First-principles data

Hf₂Ti₃VN₆ [Pm], neutral Hf on the Ti site (Hf_{Ti}) (site 2 of 3), 24-atom supercell, elemental reference states by MACE-MPA-0 (machine-learned potential) => formation energy -0.03 eV
ordered AlP₀.₆₂₅As₀.₃₇₅ [Cm] by HSE => computed widest gap in the density of states around EF 2.434 eV, computed gap between the highest occupied and lowest unoccupied levels 2.434 eV